Q: What does VASP (PBE) give for Sb-doped Ag (dilute limit, −1.5 GPa, 520 °C) (remark: positive pressure is hydrostatic tension)?
A: The solute–vacancy binding energy is 0.289 eV, the energy barrier for exchange is 0.476 eV, the relaxation volume per solute atom is 7.69 Å^3 and the log₁₀ D_solute (cm²/s) is -10.65.